At the DFT (r2SCAN) level, the orthorhombic Rh<sub>2</sub>Mo(311) surface (space group Cmcm, no. 63) shows a surface energy per unit area of 2.7 J m-2.